Computed values

Zr2C (P-3m1) by r2SCAN -> formation energy per atom -0.73 eV atom⁻¹
MnGa4 (Im-3m), +1.5% shear strain between [110] and [001] by r2SCAN (remark: not the ground state) -> average nearest-neighbor distance ⟨dNN⟩ 2.399 Å, shortest Ga nearest-neighbour distance 2.385 Å, largest Ga–ligand distance in the first coordination shell 2.419 Å
YRhH6 (R-3m) by HSE06 (remark: doubtful: it includes the strain energy of another functional's geometry) -> formation energy per atom -0.51 eV atom⁻¹
LaLuSi2 (Amm2) by LDA -> DOS within ~0.2 eV of EF 0.714 states/eV per atom, mean Fermi speed 3.171 10⁵ m/s
HfTiIr4Zn2 (P4/mmm), P4/mmm order with 100% unlike pairs by PET-OMat-S (machine-learned potential) -> cell volume per atom 15.1 Å³/atom
In4Ga2P3As3 (P-4m2) by PET-MAD-S 1.6 (machine-learned potential) -> elastic stiffness constant C44 43.01 GPa, Voigt-Reuss-Hill Poisson ratio ν_VRH 0.277, empirically predicted hardness HV 4.972 GPa, longitudinal sound velocity vl (polycrystalline) 4.601 km/s, transverse sound velocity vt of the polycrystalline aggregate 2.555 km/s, Debye temperature from elastic constants 289.2 K
MnFe (Pm-3m) by PBEsol+SOC -> DOS within ~0.2 eV of EF 1.142 states/eV per atom, max. atomic spin moment ms 1.623 Bohr magnetons, magnitude of the largest atomic orbital magnetic moment 0.032 Bohr magnetons
Rb2NaNF6 (Fm-3m) by r2SCAN -> formation energy per atom -1.71 eV atom⁻¹
MoAs2 (Cmc21), +2% biaxial strain in the (001) plane, other dimensions held by PBEsol+DMFT -> largest persistent d-electron local moment in the paramagnet 0.096 Bohr magnetons, largest unscreened (instantaneous) d-shell local moment 1.748 Bohr magnetons, quasiparticle mass enhancement 1.128
Tl2TeCl4Br2 (I4/mmm) by LDA -> formation energy per atom -0.92 eV atom⁻¹
W2MnRu3 (P4/mmm) by PET-OMat-S (machine-learned potential) (remark: not the ground state; without LO-TO splitting) -> highest phonon wavenumber at q = 0 (without LO–TO splitting) 231 cm-1
CaNaAuGeS4 (C2), -1.5% biaxial strain in the (010) plane by r2SCAN -> hole eff. mass (directional harmonic avg.) 0.903 mₑ, E_strain 2.873 meV atom⁻¹, mean in-plane normal stress in the tension-positive convention -1.295 GPa